crystal, symmetry, functional, result
MgMnAsO6, P-31c, HSE, calculated energy band gap 0.16 eV
CoNi5, Amm2, r²SCAN + SOC, orbital magnetic moment of cobalt with spins along the b axis 0.074 Bohr magnetons